Calculated properties

3C-silicon carbide in No. 216, Ni_C, q = +2, Ni displaced from the lattice site on relaxation, similar to a vacancy–interstitial complex, without phonon–carrier scattering / HSE06 (partly with r2SCAN force constants) + T-matrix and Boltzmann transport (remark: the same calculation in r2SCAN missed its lab check on dopants that give free carriers; the defect's scattering is probably a little low; may not be converged in the phonon mesh; from a small supercell, whose images affect the defect strongly) / threshold defect concentration (10% decrease in lattice thermal conductivity κ_lat, 300 K) 1.7e+18 per cm³ / threshold defect concentration (50% decrease in lattice thermal conductivity κ_lat, 300 K) 3.2e+19 per cm³